First-principles data

gas-phase dissociative ionization e⁻ + dmamp → CH2NMe2⁺ + Me2CO + 2 e⁻, parent molecule: 1-dimethylamino-2-methyl-2-propoxyl radical
functional: ωB97M-V//ωB97X-D3(BJ)
remark: not checked against measurements
reaction threshold energy from thermochemistry at 0 K: 5.22 eV